Simulation summary

Q: What does PET-MAD-S 1.6 (machine-learned potential) give for SrAg$_{4}$ [I4/mmm, No. 139] (+1.6% (100) biaxial strain)?
A: The energy relative to the unstrained cell is 1.744 meV/atom and the mean in-plane stress, positive in tension is 0.729 GPa.